revPBE run on TiIrO3 (R3c), at 5 GPa finished: density of states within about 0.2 eV of the Fermi energy = 0.614 states/eV per atom, spin polarization around the Fermi energy = 66.01 %, highest spin moment of any atom = 0.521 Bohr magnetons